[DD-PBE0 on HSE06 geometries] monoclinic ZrO2 in P21/c, Al–Al complex (Al(Zr)–Al(Zr)), charge -1, spin 1/2, about C1 symmetry, nucleus: Zr with 7 O at 2.03 to 2.33 Å, 2.22 Å from the atom with the most spin (remark: this charge is never the stable one): ⁹¹Zr nuclear quadrupole coupling constant (NQCC) = 36.1 MHz, local spin population from Voronoi analysis = -0.006 electrons